Calculated properties

Formula & Symmetry & Theory & Bader volume averaged over Sr sites [Å³] & Bader volume averaged over Ga sites [Å³] & Bader volume averaged over Rh sites [Å³] & Bader volume averaged over O sites [Å³] \\
\hline
Sr8GaRh3O16 & I-42m & r2SCAN & 16.3 & 6.5 & 10.3 & 13.4 \\